{"formula": "NiSi2", "sg": "Fm-3m", "case": "(111) surface, 12.4 Å film", "xc": "DFT (PBE)", "remark": "doubtful: it includes the strain energy of another functional's geometry", "surface formation energy [J m⁻²]": 0.97}
{"formula": "cadmium tin telluride CdSn2Te3", "sg": "No. 164", "case": "(10-10) facet, 7.8-Å-thick slab", "xc": "DFT (PBE)", "surface formation energy [J m⁻²]": 0.24}
{"formula": "Ca2N", "sg": "R-3m", "case": "(10-11) surface, 9.1 Å film", "xc": "r2SCAN meta-GGA", "surface formation energy [J m⁻²]": 0.72}
{"formula": "Li3PS2Se2", "sg": "P-421m", "case": "(100) surface, 9.2 Å film", "xc": "DFT-LDA", "remark": "doubtful: it includes the strain energy of another functional's geometry", "surface formation energy [J m⁻²]": 0.37}
{"formula": "Bi2 Na2 S3 Te1", "sg": "No. 8", "case": "(010) facet, 4.2-Å-thick slab", "xc": "PET-MAD-S 1.6 (machine-learned potential)", "surface formation energy [J m⁻²]": 0.26}
{"formula": "intermetallic CoAu", "sg": "No. 123", "case": "(110) facet, 9.8-Å-thick slab", "xc": "WC", "remark": "doubtful: it includes the strain energy of another functional's geometry", "surface formation energy [J m⁻²]": 1.68}
{"formula": "inverse Heusler Fe2NiSi", "case": "(110) facet, 3.9-Å-thick slab", "xc": "DFT (PBEsol)", "surface formation energy [J m⁻²]": 2.21}
{"formula": "intermetallic HfZrNi2Sn2", "sg": "No. 160", "case": "(11-20) facet, 6.4-Å-thick slab", "xc": "DFT-LDA", "surface formation energy [J m⁻²]": 2.24}
{"formula": "intermetallic PdNi5", "sg": "No. 10", "case": "(001) facet, 6.1-Å-thick slab", "xc": "MEAM (force field)", "surface formation energy [J m⁻²]": 1.64}
{"formula": "intermetallic RuRh2Co2", "sg": "No. 139", "case": "(110) facet, 7.5-Å-thick slab", "xc": "PET-OMat-S (machine-learned potential)", "surface formation energy [J m⁻²]": 2.53}
{"formula": "palladium diphosphide (PdP2)", "sg": "No. 15", "case": "(001) facet, 7.5-Å-thick slab", "xc": "DFT (PBE)", "remark": "doubtful: it includes the strain energy of another functional's geometry", "surface formation energy [J m⁻²]": 1.41}
{"formula": "zirconium copper silicide ZrCuSi2", "sg": "No. 129", "case": "(100) facet, 5.5-Å-thick slab", "xc": "r2SCAN meta-GGA", "remark": "doubtful: it includes the strain energy of another functional's geometry", "surface formation energy [J m⁻²]": 2.03}